Calculated properties

compound, symmetry, theory, bulk modulus K [GPa]
Ba1 Ga1 Ni1 Zn1, R3m, DFT (PBEsol), 55